Simulation summary

At the r2SCAN+U+rVV10 level, MnAl2O4 (space group Imma) shows a D_calc of 4.19 g/cm^3. In the lab, MnAl2O4 (spinel, Fd-3m) shows a density of 4.04 g/cm³ (X-ray density). At the DFT-PBE level, Er2Ir3PtSi4 (space group P-4m2) shows a D_calc of 12.08 g/cm^3, an energy relative to competing phases of 30 meV atom⁻¹ and a DOS(EF) of 0.37 per eV per atom. At the DFT-r2SCAN level, YCo4B4 (space group P4_2/nmc) shows a D_calc of 7.06 g/cm^3 and an energy relative to competing phases of 17 meV atom⁻¹. According to DFT-r2SCAN, Rb3CuC4 (space group I-4m2) has a D_calc of 2.88 g/cm^3, an energy relative to competing phases of 257 meV atom⁻¹ and an E_coh of 4.35 eV/atom. At the DFT-r2SCAN level, K4BaO3 (space group Cm) shows a D_calc of 3.02 g/cm^3, an energy relative to competing phases of 62 meV atom⁻¹ and an E_coh of 3.25 eV/atom. At the DFT-r2SCAN level, Ir2Pt7B (space group R3m) shows a D_calc of 20.50 g/cm^3 and a DOS(EF) of 1.45 per eV per atom. At the DFT-r2SCAN level, Ba3WO6 (space group P-1) shows a D_calc of 6.89 g/cm^3 and an E_coh of 6.03 eV/atom. According to DFT-r2SCAN, K4MnOF4 (space group R3m) has a D_calc of 2.92 g/cm^3 and an E_coh of 3.96 eV/atom. At the DFT-r2SCAN level, ZrIn2 (space group I41/amd) shows a D_calc of 8.02 g/cm^3, an energy relative to competing phases of -21 meV atom⁻¹, an E_coh of 3.90 eV/atom and a DOS(EF) of 0.32 per eV per atom. According to DFT-r2SCAN, BaCaAsF (space group P4/nmm) has a D_calc of 4.21 g/cm^3, an energy relative to competing phases of 71 meV atom⁻¹ and an E_coh of 4.35 eV/atom. According to DFT-PBE, Rb2PtSb2 (space group Cmcm) has a D_calc of 5.41 g/cm^3, an energy relative to competing phases of -67 meV atom⁻¹ and an E_coh of 2.96 eV/atom. According to DFT-PBEsol, Pt3O4 (space group Pm-3n) has a D_calc of 12.45 g/cm^3 and a DOS(EF) of 0.58 per eV per atom. As measured, Pt3O4 (cubic) has a density of 12.3 g/cm³. According to DFT-r2SCAN, TlMgVO4 (space group P63) has a D_calc of 4.72 g/cm^3, an energy relative to competing phases of 28 meV atom⁻¹ and an E_coh of 5.20 eV/atom. At the DFT-r2SCAN level, ReMn7N2 (space group P4/mmm) shows a D_calc of 8.21 g/cm^3, an energy relative to competing phases of 63 meV atom⁻¹, an E_coh of 4.21 eV/atom and a DOS(EF) of 0.43 per eV per atom. At the DFT-r2SCAN level, LuRu2Al (space group Fm-3m) shows a D_calc of 10.71 g/cm^3, an E_coh of 5.60 eV/atom and a DOS(EF) of 0.97 per eV per atom. According to DFT-r2SCAN, CaAg2Ge2 (space group I4/mmm) has a D_calc of 6.54 g/cm^3, an energy relative to competing phases of 15 meV atom⁻¹, an E_coh of 3.44 eV/atom and a DOS(EF) of 0.27 per eV per atom. At the DFT-r2SCAN level, Cs2CaTiF6 (space group Fm-3m) shows a D_calc of 4.50 g/cm^3, an energy relative to competing phases of 47 meV atom⁻¹ and an E_coh of 4.77 eV/atom. At the DFT-PBE level, LaIrSi (space group P4/nmm) shows a D_calc of 9.09 g/cm^3, an energy relative to competing phases of 50 meV atom⁻¹, an E_coh of 6.31 eV/atom and a DOS(EF) of 0.22 per eV per atom. At the r2SCAN+rVV10 level, GdPdBi (space group F-43m) shows a D_calc of 10.46 g/cm^3, an energy relative to competing phases of -128 meV atom⁻¹ and an E_coh of 4.78 eV/atom. At the DFT-r2SCAN level, fergusonite LuNbO4 shows a D_calc of 7.74 g/cm^3, an energy relative to competing phases of -105 meV atom⁻¹ and an E_coh of 7.11 eV/atom. At the DFT-r2SCAN level, TiIrP (space group Pnma) shows a D_calc of 10.84 g/cm^3, an energy relative to competing phases of -91 meV atom⁻¹, an E_coh of 6.20 eV/atom and a DOS(EF) of 0.20 per eV per atom. According to r2SCAN+rVV10, LaBiOTe2 (space group R-3m) has a D_calc of 7.17 g/cm^3, an energy relative to competing phases of 86 meV atom⁻¹ and an E_coh of 4.64 eV/atom. According to DFT-r2SCAN, Na3CrS4 (space group I-43m) has a D_calc of 2.44 g/cm^3, an energy relative to competing phases of 139 meV atom⁻¹ and an E_coh of 3.32 eV/atom. According to DFT-PBE, WNi2Os3 (space group P21/m) has a D_calc of 17.95 g/cm^3, an energy relative to competing phases of 17 meV atom⁻¹, an E_coh of 7.24 eV/atom and a DOS(EF) of 0.58 per eV per atom. At the r2SCAN+rVV10 level, B3O3S (space group P-1) shows a D_calc of 2.26 g/cm^3, an energy relative to competing phases of 59 meV atom⁻¹ and an E_coh of 6.29 eV/atom. At the DFT-r2SCAN level, RbKSiF6 (space group P6_3mc) shows a D_calc of 3.35 g/cm^3, an energy relative to competing phases of 0 meV atom⁻¹ and an E_coh of 4.70 eV/atom. According to DFT-r2SCAN, KAlCr2O8 (space group R-3) has a D_calc of 3.07 g/cm^3 and an E_coh of 5.06 eV/atom. At the DFT-PBE level, TlS (space group I4/mcm) shows a D_calc of 7.04 g/cm^3, an energy relative to competing phases of 53 meV atom⁻¹ and an E_coh of 2.74 eV/atom. As measured, it has a density of 7.62 g/cm³ (tetragonal). At the r2SCAN+rVV10 level, La3CI6 (space group P-1) shows a D_calc of 5.01 g/cm^3, an energy relative to competing phases of 46 meV atom⁻¹ and an E_coh of 4.45 eV/atom. According to PBE+U, Cr2VWO8 (space group Immm) has a D_calc of 6.11 g/cm^3. According to DFT-PBE, layered LiRhO2 has a D_calc of 6.08 g/cm^3, an energy relative to competing phases of 9 meV atom⁻¹ and an E_coh of 4.61 eV/atom. According to DFT-r2SCAN, Re3SbS3 (space group R-3) has a D_calc of 9.45 g/cm^3, an energy relative to competing phases of 68 meV atom⁻¹ and an E_coh of 5.23 eV/atom.